Calculated properties

formula & symmetry & functional & result \\
\hline
AuIn$_{2}$Zr$_{2}$ & No. 115 & DFT-r2SCAN & ρ$_{calc}$ 8.90 g/cc; signed distance to the hull of all other phases (positive above) 137 meV per atom; atomisation energy per atom 4.33 eV atom⁻¹; Fermi-level density of states 0.44 per eV per atom \\
BaLa$_{2}$MnO$_{6}$ & No. 36 & r2SCAN+U & ρ$_{calc}$ 6.03 g/cc; signed distance to the hull of all other phases (positive above) 130 meV per atom \\